Computed values

| compound | symmetry | case | functional | remark | effective mass of electrons [m0] |
|---|---|---|---|---|---|
| C16H6F4N2O2 | P21/c | at 6 GPa | r2SCAN+D3(BJ) | doubtful: two programs disagree under rVV10 | 3.96 |
| B5NPAs3 | Imm2 | - | mBJ | - | 0.35 |
| K2MoOCl5 | I4mm | -2% uniaxial strain along [100] | PBEsol | doubtful | 1.52 |
| SnPSe | Pnna | - | r2SCAN+rVV10 | - | 0.57 |